DFT results

diplatinum silicide (I4/mmm), cleavage along the (110) plane, split across an interplanar gap of 1.39 Å, exposing platinum on one face and silicon on the opposite face | r2SCAN+rVV10 on r2SCAN geometries (remark: not checked against measurements) | relaxed work of separation (both faces together, in the 1×1 cell) 4.76 J/m² | rigid work of separation (both faces together, unrelaxed) 4.98 J/m² | peak traction (in rigid separation, estimated at r2SCAN's peak opening) 33.0 GPa
CuBe (Pm-3m), cleavage along the (110) plane, separated between two adjacent mixed Cu–Be layers, originally 1.89 Å apart | DFT-r2SCAN (remark: not checked against measurements) | relaxed work of separation (both faces together, in the 1×1 cell) 3.89 J/m² | rigid work of separation (both faces together, unrelaxed) 3.91 J/m² | peak traction (in rigid separation) 28.2 GPa | opening at the peak traction 0.6 Å | rigid work of separation per broken bond 0.31 eV
metallic rhodium (Fm-3m), cleavage along a (111) plane decorated with H interstitials, Γ_H = 31.98 nm⁻² (2 per primitive 2D cell), cell charge q = 0, cleaved between atomic planes spaced by 2.19 Å | PBEsol on rescaled r2SCAN geometries (remark: not checked against measurements; the guests' form in the crystal is probably only metastable) | relaxed work of separation (both faces together) 1.157 J/m²
copper (Fm-3m), (100) cleavage through a layer of substitutional Si on Cu sites, Si areal density 3.92 nm⁻², i.e. 1 per 4 in-plane primitive cells, uncharged cell, interlayer spacing 1.79 Å at the cut | DFT-r2SCAN (remark: not checked against measurements) | relaxed work of separation (both faces together) 3.30 J/m²
hafnium mononitride (Fm-3m), cleavage along the (111) plane, split across an interplanar gap of 1.31 Å, exposing nitrogen on one face and hafnium on the opposite face | r2SCAN+rVV10 on r2SCAN geometries (remark: not checked against measurements; r2SCAN probably overstates the clean faces' magnetism) | relaxed work of separation (both faces together, in the 1×1 cell) 6.05 J/m² | rigid work of separation (both faces together, unrelaxed) 9.99 J/m² | peak traction (in rigid separation, estimated at r2SCAN's peak opening) 58.3 GPa
BN (F-43m), cleavage on the (111) plane, cut between atomic planes 1.56 Å apart, with B outermost on one side and N on the other | r2SCAN+rVV10 on r2SCAN geometries (remark: not checked against measurements; may depend on the slab's thickness; the slab has begun to turn into another phase) | relaxed work of separation (both faces together, in the 1×1 cell) 12.18 J/m²
CuPd (Pm-3m), cleavage along the (110) plane, separated between two adjacent mixed Cu–Pd layers, originally 2.11 Å apart | r2SCAN+rVV10 on r2SCAN geometries (remark: not checked against measurements) | relaxed work of separation (both faces together, in the 1×1 cell) 3.89 J/m² | rigid work of separation (both faces together, unrelaxed) 3.91 J/m² | peak traction (in rigid separation, estimated at r2SCAN's peak opening) 25.3 GPa